Simulation summary

In4Al2P5As (#156), lattice fixed to that of In4Ga2P5As by hybrid DFT (HSE06) => calculated smallest direct gap 1.546 eV